DFT results

amorphous InGaZnO4 of low density (4.75 g/cm³), Zn atom (bonded to 4 O; 3.96 Å from the defect) at an O vacancy holding one H (charge +1; as H on metal; the missing O was bonded to 2 In and 1 Zn; nearest metals In at 1.7 Å, In at 2.4 Å, Ga at 3.1 Å, Zn at 3.3 Å and In at 3.6 Å) | DFT-r2SCAN (remark: not checked against measurements; a learned potential made the glass; without the cell's charged background, about 0.2 eV higher per unit of positive charge; with the core hole its sign may differ) | initial-state contribution to the Zn 1s binding energy shift from the average over Zn atoms in the defect-free film 0.09 eV | initial-state Zn 1s core-level shift (CLS) from the same atom's binding energy in the pristine structure 0.07 eV